{"compound": "α-AlF3(01-12) at its sixfold site", "system": "reaction Al* + F* + Hdmae(g) → Al(dmae)* + HF(g) (dmae = 2-dimethylaminoethoxide) at a top Al atom (originally bonded to 6 F), 1.92 nm² cell", "method": "r²SCAN+rVV10", "remark": "not checked against measurements", "reaction energy of the ligand's uptake [eV]": -0.94}
{"compound": "clean Y2O3(111) slab with the bixbyite structure", "system": "reaction Y(SCH3)2* + CH3SH(g) → Y(SCH3)3* + H* (on O) at a top Y atom (originally bonded to 5 O), simulation cell with a 1.94 nm² cross-section parallel to the surface", "method": "ωB97M-V//r²SCAN+rVV10", "remark": "not checked against measurements; a state may be metastable", "reaction energy of the ligand's uptake [eV]": -1.62}